We ran RPBE on r²SCAN geometries on vacancy-mediated migration of indium in HfN (hafnium(III) nitride) (space group Fm-3m) (on Hf's site, paired with a vacancy of Hf) (remark: not checked against measurements; activation energies built on it missed their lab check) and found that its barrier to long-range 3D migration is 4.23 eV and its highest transition-state energy among the impurity hops, referenced to the ground-state impurity–vacancy complex is 1.48 eV.
When a C atom (bonded to 3 H and Ga; one of 3 alike) of intact adsorbed GaMe3 on clean anatase TiO2(101) surface (coverage 0.86 per nm²) is calculated with PBEsol ΔSCF on r²SCAN+rVV10 geometries (remark: not checked against measurements), the C 1s binding energy shift with respect to C bound to 3 H and one Ga in gaseous trimethylgallium is -1.29 eV.
We ran HSE06-D3(BJ)//r²SCAN+rVV10 on the ligand transfer F* + CCl4 → Cl* + CFCl3, which hands Cl to a top In atom (originally bonded to 6 F) on InF3(01-12) (1.17 nm² cell) (remark: not checked against measurements) and found that its initial-state adsorption energy E_ads (negative values indicate binding) is -0.40 eV, its reaction energy ΔE = E(separated products) − E(separated reactants) is -0.63 eV and its E(adsorbed products) − E(separated reactants) is -0.55 eV.
We ran r2SCAN on the recoil ejection of H from the surface of initially bare W(110), then modified (added H: 21.2 per nm²) (kick along the outward normal to the H atom, which has 2 H-W bonds to the surface and is outermost, 0.85 nm² cell at 0 K) and found that its mean length of its H-W bonds to the surface before the kick is 1.89 angstrom, its atoms-in-molecules (AIM) charge on the kicked H before the impulse is -0.33 e and its mean Bader charge ⟨q_W⟩ of its bonding partners before the recoil is 0.52 e.
We ran HSE06 on a Br_{i} center in zinc-blende ZnS (space group F-43m) (in the lowest form on its migration path) (remark: not checked against measurements) and found that its V_rel (q = +1, EF = VBM) is 35.0 Å^3 and its trace of the relaxation volume tensor for q = +1, EF at the CBM is 45.2 Å^3.
When As on B's site at the coherent twin boundary on (111) in BP (space group F-43m) (a rotation twin, charge 0, relative to its site in the bulk) is calculated with PBEsol on rescaled r²SCAN geometries (VASP) (remark: not checked against measurements), the segregation energy E_seg (negative if favourable) in locally hexagonal stacking, 1.0 Å from the fault centre on the anion-face side is 0.170 eV and the relative energy of the site with local cubic stacking 1.6 Å from the fault midplane on the cation-face side is -0.026 eV.
When the gas-phase dissociative ionization e⁻ + P(NMe2) → P + NMe2⁺ (rearranged) + 2 e⁻ is calculated with B2GP-PLYP-D3(BJ)//ωB97X-D3(BJ) (remark: not checked against measurements), the thermodynamic threshold energy at 0 K is 8.51 eV.
When C on Sb's site at the Sb core of the 30° Shockley partial in AlSb (space group F-43m) (Burgers vector 1/6⟨112⟩, line along ⟨110⟩, glide plane (111), core structure: glide set, with its core atoms paired along the line, one defect per 17.5 Å of line) is calculated with HSE06 on r²SCAN geometries (remark: the same calculation in r2SCAN missed its lab check in Si; includes the potential of a charged line, which depends on the cell), the defect–dislocation interaction energy, attraction counted as positive, Fermi energy 0.14 eV above the valence band edge is 0.75 eV and the defect–dislocation interaction energy, attraction counted as positive, Fermi energy 1.01 eV above the valence band edge is 0.75 eV.
When Sc_{Si}–O_{i} in 4H-carborundum (space group P63mc) (in its lowest form at each charge) is calculated with r2SCAN (remark: the spin is unsure; not checked against measurements), the lowest eigenvalue of the elastic dipole tensor in charge state +1, with the Fermi level at the VBM (positive for lattice expansion) is 6.1 eV, the P2 (principal elastic dipole components ordered P1 ≤ P2 ≤ P3, positive = expansive), q = +1, EF = E_VBM is 27.5 eV and the P_max(q = +1, EF = E_VBM), largest eigenvalue of the elastic dipole tensor (positive = expansion) is 43.1 eV.
When a surface Ni atom (bonded to 6 Si, and to W of the adsorbate; 1.3 Å below the adsorbate-free surface's top heavy atom) beside intact adsorbed WCl5 on bare Pnma-NiSi(010) (shortest cell edge along b) (coverage 0.89 per nm²) is calculated with r²SCAN ΔSCF on r²SCAN+rVV10 geometries (remark: its lab check passed, but had no case like this; the thin slab distorts; the surface is metastable, as it has a lower form; its calibration, in a metal, may not carry over; at best metastable, as a reacted form is lower), the Ni 2p3/2 binding energy (referenced to the Fermi level, calibrated to one measured line) is 853.34 eV.
When the A step (close-packed, with a square microfacet) on the (111) surface of Pt (space group Fm-3m) (unreconstructed, one layer high, from the vicinal (112) surface with terraces 6.4 Å wide) is calculated with LDA on rescaled PBEsol geometries (remark: the same calculation in r2SCAN+rVV10 missed its lab check), the step formation energy E_step per unit cell along the step is 426 meV and the step energy per unit length is 154.5 meV/Å.
When an O atom (neighbours Ga at 1.89 Å (which has 4 O), Zn at 1.93 Å (3 O), Ga at 1.96 Å (5 O); 2.99 Å from the defect) at an O vacancy (charge 0; the missing O was bonded to 2 Ga and 1 Zn; nearest metals Ga at 1.5 Å, Ga at 1.6 Å, Zn at 1.9 Å, Ga at 3.5 Å and Zn at 3.5 Å) in a-In–Ga–Zn–O with cation ratio In:Ga:Zn = 1:3:2 is calculated with HSE06 on r²SCAN geometries (remark: such values missed their lab check; a learned potential made the glass), the C_Q(¹⁷O) is 5.11 MHz and the quadrupolar asymmetry parameter ηQ is 0.23.
We ran HSE06 on r²SCAN geometries on an O atom (bonded to 2 Ga and 1 Zn; 3.49 Å from the defect) at an O vacancy holding one H (charge +1; as H on metal; the missing O was bonded to 2 Ga and 1 Zn; nearest metals Ga at 1.8 Å, Zn at 2.0 Å, Ga at 3.1 Å, Ga at 3.5 Å and Zn at 3.6 Å) in Ga-Zn-O in the amorphous phase (Ga:Zn at. ratio 1:1) (remark: such values missed their lab check; a learned potential made the glass) and found that its C_Q(¹⁷O) is 6.28 MHz.
When CH3CHCHC(CH3)O adsorbate on Al/Cu-terminated η2-CuAl(001) slab (axes b < c < a) is calculated with RPBE//rev-vdW-DF2 (remark: the same calculation in rev-vdW-DF2 missed its lab check), the E_ads (negative if bound) is -1.59 eV and the formation energy taking CH4(g), H2O(g) and H2(g) as reference states is 4.37 eV.
We ran LAK on r²SCAN geometries on an O atom (bonded to 3 Ga; 3.04 Å from the defect) at an O vacancy (charge +2; the missing O was bonded to 3 Ga; nearest metals Ga at 2.5 Å, Ga at 3.3 Å, Zn at 3.3 Å, Zn at 3.4 Å and Ga at 3.5 Å) in amorphous Ga-Zn oxide (Ga:Zn = 2:1) (remark: such values missed their lab check; a learned potential made the glass; includes a lasting rearrangement of the glass) and found that its C_Q(¹⁷O) is 4.79 MHz.
When the Σ3 [1-10](112) symmetric tilt grain boundary in NiAl of CsCl type, doped with O on an interstitial site (one solute atom per 0.80 nm²) is calculated with PBEsol (remark: not checked against measurements), the free-surface minus interface segregation energy per solute atom (Rice-Wang, negative = embrittling), with the solute at its as-cleaved surface site is -1.85 eV.
We ran HSE06 on r²SCAN geometries on an In atom (bonded to 6 O; to 5 O without the defect; 2.62 Å from the defect) at interstitial H (charge +1; as a hydroxyl; nearest metals In at 2.6 Å, In at 2.7 Å, In at 2.7 Å, In at 2.8 Å and In at 2.8 Å) in In-Zn-O in the amorphous phase (In:Zn at. ratio 5:1) (remark: such values missed their lab check, which had only other elements; a learned potential made the glass) and found that its indium-115 quadrupolar coupling C_Q is -207 MHz.
We ran r2SCAN on hafnium at the coincidence-lattice interface of molybdenum (110) with the (0001) face of β-phase Si3N4 (substituting on the most open Mo site, one solute atom per 1.05 nm², matched at 15:2 surface cells, rotated by 19.5°, Si3N4 strained by 3.6% and 1.5%) (remark: not checked against measurements; an idealized interface, with no sites tried inside the Si3N4) and found that its segregation energy relative to a substitutional site in bulk Mo (negative = favorable segregation) is -1.15 eV.
When the recoil ejection of HfBr from the surface of non-crystalline HfO2 bearing 6.7 OH nm⁻², then with Br in place of OH at 1.7 nm⁻² (kick along the outward normal to the group HfBr as a whole, which has 5 Hf-O bonds to the surface and whose Hf lies 2.58 Å below the highest atom, 1.19 nm² cell at 0 K) is calculated with PBEsol on r²SCAN geometries (remark: not checked against measurements; a learned potential made the glass), the energy to remove a neutral HfBr fragment to infinity without any relaxation is 20.10 eV.
We ran rev-vdW-DF2//r²SCAN+rVV10 on the etch step (*Si)2(*SiH)SiF + HF(g) → (*Si)(*SiH)SiF2 + *SiH (HF breaking the Si-Si back bond; doped with P; P in place of a subsurface Si, two bonds from the site) on Si(100)-2×1 with the dangling bond of every dimer atom saturated by one H (1.18 nm² cell) (remark: not checked against measurements; a state is metallic, and so sensitive to the k-mesh) and found that its binding energy of the reactant to the surface (negative if bound) is -0.36 eV and its reaction energy at the most favourable site found (product relative to separated reactants) is -0.74 eV.
When Ru(cymene)(chd) adsorbed on Ru(10-15) precovered with 5.9 NH per nm² (1.69 nm² cell, chd: 1,3-cyclohexadiene, cymene: p-cymene) is calculated with r²SCAN+rVV10//rev-vdW-DF2 (remark: the same calculation in rev-vdW-DF2 missed its lab check on clean surfaces; the layer rearranges into a higher form than its reference, and a lower one may exist; an adsorbate's ring lies on the surface, and has nearly left its metal; an adsorbed state may be short-lived; the search may have missed a lower arrangement of the layer), the E_ads (negative if bound) is -2.92 eV and the ΔE_ads relative to the clean surface (positive = weaker adsorption) is 3.48 eV.
We ran PBEsol (partly with r²SCAN force constants) + T-matrix and Boltzmann transport on a Mg_{i} center in zinc-blende gallium(III) antimonide (space group F-43m) (charge +2, no free-carrier scattering, 1e20 defects/cm³) (remark: the same calculation in r2SCAN missed its lab check on dopants that give free carriers; the defect's scattering is probably a little low; the host's gap nearly or wholly closes in this functional) and found that its mean phonon-defect scattering rate τ⁻¹ at a frequency of 0.5 THz is 0.013 ns⁻¹, its mean phonon-defect scattering rate τ⁻¹ at a frequency of 1 THz is 0.59 ns⁻¹, its mean phonon-defect scattering rate τ⁻¹ at a frequency of 1.5 THz is 22 ns⁻¹, its mean phonon-defect scattering rate τ⁻¹ at a frequency of 2 THz is 40 ns⁻¹ and its mean phonon-defect scattering rate τ⁻¹ at a frequency of 3 THz is 56 ns⁻¹.
When a C atom (bonded to 3 H and N; C-N 1.49 Å; one of 8 alike) of intact adsorbed Ta(NMe2)5 on pristine CoSi2(111) terminated by a complete Si–Co–Si triple layer (coverage 0.91 per nm²) is calculated with PBEsol ΔSCF on r²SCAN+rVV10 geometries (remark: not checked against measurements; at best metastable, as a reacted form is lower), the C 1s XPS chemical shift vs. C bonded to 3 H and N in gas-phase Ta[N(CH3)2]5 (adsorbate-free surface work function added) is -0.23 eV.
When B_{Ga}–v_{Ga} in wurtzite gallium mononitride (space group P63mc) (in its lowest form at each charge) is calculated with DD-r²SCAN (remark: not checked against measurements), the lowest eigenvalue of the elastic dipole tensor in charge state -2, with the Fermi level at the VBM (positive for lattice expansion) is -15.5 eV, the P2 (principal elastic dipole components ordered P1 ≤ P2 ≤ P3, positive = expansive), q = -2, EF = E_VBM is -10.2 eV and the P_max(q = -2, EF = E_VBM), largest eigenvalue of the elastic dipole tensor (positive = expansion) is -9.8 eV.